clean Cu(111), surface Cu atom (bonded to H and 9 Cu; level with the adsorbate-free surface's top heavy atom; one of 2 alike) beside the adsorbed product of the step N2H4 → NHNH2* + H* (N2H4 dissociates at a bond to H), surface coverage 1.14 nm⁻² by r2SCAN ΔSCF on r2SCAN+rVV10 geometries (remark: the product may have lower forms) → Cu 2p3/2 binding energy (referenced to the Fermi level, calibrated to one measured line) 932.75 eV, EB(Cu 2p3/2) − EB(substrate Cu 2p3/2) -0.06 eV, initial-state component of the Cu 2p3/2 binding energy shift with respect to the substrate line -0.12 eV, Cu 2p3/2 core-level shift from the substrate line (final-state part only) 0.06 eV